PET-OMAD-S (machine-learned potential) gives ZrTi$_{3}$Pt$_{4}$Pd$_{8}$ in I4/mmm, tetragonal an isotropic shear modulus μ (Hill approximation) of 97.99 GPa, an aggregate Young's modulus Y (VRH) of 252.8 GPa, a highest phonon frequency at q = 0 for the cell used in the calculation of 211.9 cm^-1, an enthalpy of mixing ΔH$_{mix}$ from the P4/mmm end members ZrPtPd$_{2}$ and TiPtPd$_{2}$ of 4.278 meV atom⁻¹, an isotropic Poisson ratio (VRH) of 0.290 and a v$_{L}$ (polycrystal) of 5.042 km/s.